Simulation summary

According to transition-state theory on r²SCAN+rVV10, the reaction N-Ta(NH2)(NMe2)3* + NH3 → N-Ta(NH2)2(NMe2)2* + HNMe2 (co-reactant's ligand exchange; following N-H* + Ta(NMe2)5 → N-Ta(NMe2)4* + HNMe2 and then N-Ta(NMe2)4* + NH3 → N-Ta(NH2)(NMe2)3* + HNMe2; the grafted Ta is bonded to one NH of the surface) on β-Si3N4(0001) with 6.0 NH2 and 6.0 NH per nm² (1.50 nm² cell) (remark: this method missed its lab check on barriers) has a log10 of the rate of crossing the barrier in s⁻¹ (from the gas at 1 Torr, per free site, 100 °C) of -2.3, a log10 of the rate of crossing the barrier in s⁻¹ (from the gas at 1 Torr, per free site, 200 °C) of -1.5, a log10 of the rate of crossing the barrier in s⁻¹ (from the gas at 1 Torr, per free site, 300 °C) of -0.9, a log10 of the rate of crossing the barrier in s⁻¹ (from the gas at 1 Torr, per free site, 400 °C) of -0.4, a log10 of the rate constant of crossing the barrier in s⁻¹ (from the adsorbed state, 100 °C) of 3.5 and a log10 of the rate constant of crossing the barrier in s⁻¹ (from the adsorbed state, 200 °C) of 5.5.
According to DFT (r2SCAN), a complex of a hydrogen interstitial and sodium incorporated on the cadmium sublattice in CdTe (charge state 0) has a Bader charge of Te (mean over 3 atoms 2.8 Å from the defect's centre) of -0.71 e, a Bader charge of Te (one atom 3.3 Å from the defect's centre) of -0.12 e, a Bader charge of Cd (mean over 3 atoms 4.5 Å from the defect's centre) of 0.56 e, a Bader charge of Cd (mean over 2 atoms 4.7 Å from the defect's centre) of 0.61 e, a Bader charge of Cd (mean over 3 atoms 4.9 Å from the defect's centre) of 0.60 e and a Bader charge of Te (mean over 3 atoms 5.1 Å from the defect's centre) of -0.66 e.
At the rev-vdW-DF2//r²SCAN+rVV10 level, the reaction HI(g) → I(surface) + 1/2 H2(g) on bare InP(110) following iodine adsorption, 5.4 × 10¹⁴ cm⁻² I added (periodic surface cell, 1.47 nm² in area) (remark: r2SCAN+rVV10 missed its lab check on metals; a rebuilt layer, which a real surface needn't reach) shows a mean reaction energy (from zero up to this coverage) of -1.26 eV.
At the DFT (r2SCAN) level, a Si dangling bond (backed by three O) with added S near the interface of SiO2 on Si0.75Ge0.25(001) strained to Si (3.6 Å into the a-SiO2 from interface 2) (remark: one site in one model; the site was built around H, so may be tight; a lower structure may be missing; not checked against measurements) shows a binding energy (positive if bound) relative to a free S atom (charge 0 before and after) of 3.99 eV, a binding energy (positive if bound) relative to a free S atom (Fermi level at the VBM of Si0.75Ge0.25) of 4.17 eV, a binding energy (positive if bound) relative to a free S atom (Fermi level at mid-gap of Si0.75Ge0.25) of 4.46 eV and a binding energy (positive if bound) relative to a free S atom (Fermi level at the CBM of Si0.75Ge0.25) of 4.74 eV.
According to r²SCAN with semicore states, an In atom (bonded to 6 O at 2.03 to 2.35 Å) in a-InGaZnO (In:Ga:Zn = 5:1:6) (quenched structure 5, no defects) (remark: such values missed their lab check, which had only other elements; a learned potential made the glass) has a quadrupole coupling C_Q of ¹¹⁵In of -225 MHz.
At the HSE06 ΔSCF level, a Si atom (bonded to 5 O at 1.61 to 1.96 Å; 1.3 Å into the amorphous SiO2 from the interface) in a stack of amorphous SiO2 on a rutile SnO2(101) substrate (remark: atoms' shifts narrowly missed their lab check; one small model of the interface; the frozen core made Si's shifts 12% too large in test molecules) shows a core-level Si 2p binding-energy shift (relative to the mean line inside the amorphous SiO2) of 0.19 eV.
According to DFT (PBEsol), Ir/Pd(111) (single adatom, B step, triangular microfacet) (remark: the adatom is metastable, as it's lower once it enters or rearranges the surface) has an energy at the step's foot relative to the terrace of -1.389 eV.
According to detailed balance with unit sticking on optB88-vdW//rev-vdW-DF2, CH4 on the Al/Cu-terminated (101) facet of the θ phase of CuAl2 (remark: the same calculation in rev-vdW-DF2 missed its lab check on binding energies) has a log10 of the desorption rate constant in s⁻¹ (200 °C) of 10.9, a log10 of the desorption rate constant in s⁻¹ (300 °C) of 11.0 and a log10 of the desorption rate constant in s⁻¹ (400 °C) of 11.0.
According to DFT (r2SCAN), a Ga atom (bonded to 4 O; 3.89 Å from the defect) at an O vacancy holding one H (charge +1; as H on metal; the missing O was bonded to 2 In, 1 Ga and 1 Zn; nearest metals Ga at 2.1 Å, In at 2.2 Å, Zn at 2.3 Å, In at 2.9 Å and Ga at 3.5 Å) in a-InGaZnO (In:Ga:Zn = 2:3:1) (remark: not checked against measurements; a learned potential made the glass; without the cell's charged background, about 0.2 eV higher per unit of positive charge; with the core hole its sign may differ) has an initial-state Ga 1s binding-energy shift (relative to its element's mean in the defect-free film) of 0.11 eV and an initial-state Ga 1s binding-energy shift (relative to the same atom without the defect) of 0.09 eV.
According to LDA on r²SCAN+rVV10 geometries, a shorted capacitor of tetragonal (P4mm) PbZr0.5Ti0.5O3 (001) between V(001) electrodes (17 cation planes thick, ending in PbO, ordered alloy, bcc V strained to fit the film, single domain) (remark: the same calculation in r2SCAN+rVV10 missed its lab check; the electrode is strained by up to 5.3%; an interface reacted; includes any change in the interface's bonding) has a change in the electron barrier on polarization switching (pointing away from the electrode minus toward it) of 0.32 eV.
According to r²SCAN-D4//ωB97X-D3(BJ), electron-impact cracking of Cr(CO)4(OH2) gas to Cr(CO)3(OH2)⁺ + CO + 2e⁻ (remark: not checked against measurements; a ground state's spin is unsure) has a thermochemical threshold energy at 0 K of 8.63 eV.
According to PBE0-D3(BJ)//ωB97X-D3(BJ), the bimolecular gas-phase exchange TaCl5 + GeH4 → TaHCl4 + GeH3Cl (remark: not checked against measurements) has a reaction enthalpy at 298 K of 55.1 kJ/mol.
According to r²SCAN on HSE06 geometries, a complex of scandium incorporated on the zirconium sublattice and scandium incorporated on the zirconium sublattice in monoclinic O2Zr (charge -1, spin 1/2, about C1 symmetry, nucleus: O with 2 Sc at 2.15 to 2.19 Å and 1 Zr at 2.24 Å, with the most spin) (remark: this charge is never the stable one) has a quadrupole coupling eQVzz/h of ¹⁷O of -13.8 MHz and a net spin on the atom (in its Voronoi cell) of 0.786 electrons.
According to rev-vdW-DF2//r²SCAN+rVV10, the reaction H(g) → H(surface) on bare GaN(10-10) following hydrogen adsorption, 8.1 × 10¹⁴ cm⁻² H added (periodic surface cell, 0.99 nm² in area) (remark: not checked against measurements) has a mean reaction energy (from zero up to this coverage) of -3.32 eV.
At the r²SCAN+rVV10 level, the etch reaction GaF3(s) + 3 CH3SH(g) → Ga(SCH3)3(g) + 3 HF(g) of GaF3(s) (R-3c) shows an overall reaction energy per atom removed of 2.45 eV.
According to RPBE on r²SCAN+rVV10 geometries, a zero-bias MIM junction of FE ZrO2(111) (Pca2_1) with Ru(0001) on both sides (6 cation planes thick, hcp Ru strained to fit the film, abrupt single-domain model, polarization counted from cubic fluorite, with 1/2 O added and 1/2 H added for each outermost cation at its top interface, polarized toward the top interface) (remark: not checked against measurements) has a shift of the top interface's electron barrier from the stoichiometric interface's of 0.42 eV.